First-principles data

Within PET-MAD-S 1.6 (machine-learned potential), InAg8 (space group I4/mmm) (remark: without LO-TO splitting) is found to have a highest phonon wavenumber at q = 0 (without LO–TO splitting) of 138 cm-1.
Within PET-OMat-S (machine-learned potential), Zn2Co3Nb (space group P4/mmm) (remark: without LO-TO splitting) is found to have a highest phonon wavenumber at q = 0 (without LO–TO splitting) of 238 cm-1.